- NaCuF6 (R-3m), at 1.5 GPa: r2SCAN lowest zone-center optical phonon frequency (negative if imaginary) -61.42 cm^-1
- NiAs-type NbS (P6_3/mmc), +1.5% isotropic strain within the (10-10) plane: r2SCAN density of states within about 0.2 eV of the Fermi energy 0.663 states/eV per atom, average Fermi velocity 5.298 10⁵ m/s, E(ε) − E(0) 6.023 meV/atom, average of the two in-plane principal stresses (tension taken as positive) 4.222 GPa
- lutetium iron antimonide (Lu3FeSb) (P4/mmm), in the unit cell of La3FeSb: HSEsol density of states within about 0.2 eV of the Fermi energy 0.862 states/eV per atom
- scandium indium nitride (Sc3InN4) (I4/mmm), [001] axis strained uniaxially by +2%: PBEsol E(ε) − E(0) 3.861 meV/atom, stress along the uniaxial loading direction (positive for tension) 5.362 GPa